DFT results

Q: What does PBEsol on HSE06 geometries give for an O vacancy (charge 0; 5.6 Å into the amorphous SiO2 from the interface; nearest its centre are Si at 1.2 Å, Si at 1.3 Å and O at 2.3 Å) in a stack of SiO$_{2}$ layer on the (111) surface of silicon (remark: atoms' shifts narrowly missed their lab check; one small model of the interface)?
A: The change in initial-state Si 2p binding energy caused by the defect at one atom 3.3 Å from its centre is 0.01 eV, the change in initial-state Si 2p binding energy caused by the defect at one atom 3.6 Å from its centre is -0.07 eV, the change in initial-state Si 2p binding energy caused by the defect at one atom 3.7 Å from its centre is -0.04 eV and the change in initial-state O 1s binding energy caused by the defect at one atom 3.7 Å from its centre is 0.03 eV.